Computed values

Task: estimate the ωB97X-D3(BJ) result for the transition state of the gas-phase protolysis Ta((CH3)3CN)(N(CH3)2)3 + CH3CH(CH3)OH → Ta(CH3CH(CH3)O)((CH3)3CN)(N(CH3)2)2 + HN(CH3)2 (singlet path).
Answer: forming H–N bond length 1.41 angstrom and Mayer bond order of the incipient H···N bond 0.31